Computed values

hafnium-doped GaAs (F-43m) with a dopant concentration of 3.4×10²⁰ atoms/cm³ (1.56% of the gallium replaced), host at its undoped r2SCAN lattice constants, with an ordered array of neutral impurities
functional: r2SCAN
remark: the same calculation in HSE06 missed its lab check; dopant states pin the Fermi level, so the carrier count is an estimate
spin-orbit correction to the optical effective mass m*<sub>opt</sub> in a rigid-band model of the pristine host at equal electron density: 0.0 %

zinc-doped GaP (F-43m) with a dopant concentration of 3.9×10²⁰ atoms/cm³ (1.56% of the gallium replaced), host at its undoped r2SCAN lattice constants, with an ordered array of neutral impurities
functional: r2SCAN
remark: the same calculation in HSE06 missed its lab check
relative change in the optical effective mass due to spin-orbit coupling for the undoped host at the same hole density in the rigid-band approximation: 7 %

tellurium-doped AlSb (F-43m) with a dopant concentration of 2.7×10²⁰ atoms/cm³ (1.56% of the antimony replaced), neutral dopants in a periodic supercell, undoped r2SCAN+rVV10 lattice parameters
functional: r2SCAN
remark: the same calculation in HSE06 missed its lab check
spin-orbit correction to the optical effective mass m*<sub>opt</sub> in a rigid-band model of the pristine host at equal electron density: 1 %

Zn<sub>2</sub>SnO<sub>4</sub> (P<sub>4122</sub>) with 12.5% of the Zn sites occupied by Ti (3.1×10²¹ cm⁻³), supercell with periodic neutral dopants, first shell 6 O, lattice vectors of the undoped host (r2SCAN)
functional: r2SCAN
remark: the same calculation in HSE06 missed its lab check
spin-orbit correction to the optical effective mass m*<sub>opt</sub> in a rigid-band model of the pristine host at equal electron density: 0.0 %

Be-doped 3C-SiC (F-43m, 7.6×10²⁰ cm⁻³, 1.56% of Si sites substituted), ordered neutral dopants, r2SCAN lattice parameters of the pristine host, site symmetry 3m
functional: r2SCAN
remark: the same calculation in HSE06 missed its lab check; another form is close in energy, and other methods may prefer it
relative change in the optical effective mass due to spin-orbit coupling for the undoped host at the same hole density in the rigid-band approximation: 1 %

nitrogen-doped ZnSe (F-43m) with a dopant concentration of 3.4×10²⁰ atoms/cm³ (1.56% of the selenium replaced), host at its undoped r2SCAN lattice constants, with an ordered array of neutral impurities
functional: r2SCAN
remark: the same calculation in HSE06 missed its lab check
relative change in the optical effective mass due to spin-orbit coupling for the undoped host at the same hole density in the rigid-band approximation: 15 %

Ga-doped wurtzite CdS (P6₃mc) with Ga on 1.39% of the Cd sites (2.8×10²⁰ cm⁻³), neutral dopants in a periodic supercell, undoped r2SCAN+rVV10 lattice parameters
functional: r2SCAN
remark: the same calculation in HSE06 missed its lab check
spin-orbit correction to the optical effective mass m*<sub>opt</sub> in a rigid-band model of the pristine host at equal electron density: 0.0 %

BP (F-43m) with C on 3.12% of the P sites (1.3×10²¹ cm⁻³), periodic array of neutral dopants, at the undoped r2SCAN lattice
functional: r2SCAN
remark: the same calculation in HSE06 missed its lab check
relative change in the optical effective mass due to spin-orbit coupling for the undoped host at the same hole density in the rigid-band approximation: 1 %